Simulation summary

formula; symmetry; system; theory; result
cubic GaP; -; -; r2SCAN+rVV10; "lattice thermal conductivity along the most conductive direction at 300 K (BTE, r2SCAN) 106.58 W/(m·K); phonon thermal conductivity at 50 nm grain size normalized to the bulk value (r2SCAN with dispersion, 300 K) 14.7 %"
In4GeSb2Te; I-42m, tetragonal; -; r2SCAN+rVV10; lattice thermal conductivity along the most conductive direction at 300 K (BTE, r2SCAN) 6.33 W/(m·K)
La3YSc4O12; Pm, monoclinic; -; r²SCAN; lattice thermal conductivity along the most conductive direction at 300 K (BTE, r2SCAN) 4.18 W/(m·K)
CdHfO3; R-3, rhombohedral; temperature: 300; r²SCAN; "lattice thermal conductivity along the most conductive direction at 300 K (BTE, r2SCAN) 7.57 W/(m·K); r2SCAN-BTE orientationally averaged lattice thermal conductivity at 300 K in the isotopically pure limit 7.03 W/(m·K); four-phonon contribution to the total scattering rate of heat-carrying phonons at 300 K (BTE, r2SCAN) 7.9 %; phonon mean free path at 50% cumulative lattice thermal conductivity at 300 K (BTE, r2SCAN) 75.6 nm; κph,a (300 K, r2SCAN BTE) 7.57 W/(m·K); lattice contribution to the thermal conductivity along b at 300 K (Boltzmann transport, r2SCAN meta-GGA) 7.57 W/(m·K)"